{"compound": "manganosite (MnO)", "method": "HSE06 (on a learned potential's structures, which DFT didn't relax again where its forces were small, with any size correction from that potential's own relaxations, and in HSE06's lattice)", "remark": "here with no correction for the supercell's size", "lowest barrier to long-range interstitial Cu migration with the HSE06 hybrid functional [eV]": 0.311}
{"compound": "NdO₄Sb", "space_group": "C2/c, no. 15", "method": "HSE06 (on a learned potential's structures, which DFT didn't relax again where its forces were small, with any size correction from that potential's own relaxations, and in HSE06's lattice)", "lowest barrier to long-range interstitial Cu migration with the HSE06 hybrid functional [eV]": 0.5}
{"compound": "CrLiMg₆O₈", "space_group": "Fm3̄m, no. 225", "system": "ion: Cu, by: interstitial, directions: 1", "method": "HSE06 (on a learned potential's structures, which DFT didn't relax again where its forces were small, with any size correction from that potential's own relaxations, and in HSE06's lattice)", "lowest barrier to long-range interstitial Cu migration with the HSE06 hybrid functional [eV]": 2.786}
{"compound": "GaLuO₃", "space_group": "P6₃cm, no. 185", "system": "ion: Cu, by: interstitial, directions: 1", "method": "a search for hops corrected in HSE06 (with a learned potential, which alone relaxed some or all structures)", "lowest barrier to long-range interstitial Cu migration with the HSE06 hybrid functional [eV]": 0.476}
{"compound": "cubic BaO₃Sn", "method": "HSE06 (on a learned potential's structures, which DFT didn't relax again where its forces were small, with any size correction from that potential's own relaxations, and in HSE06's lattice)", "lowest barrier to long-range interstitial Cu migration with the HSE06 hybrid functional [eV]": 1.609}
{"compound": "monoclinic O₄WZn", "method": "a search for hops corrected in HSE06 (with a learned potential, which alone relaxed some or all structures)", "lowest barrier to long-range interstitial Cu migration with the HSE06 hybrid functional [eV]": 0.239}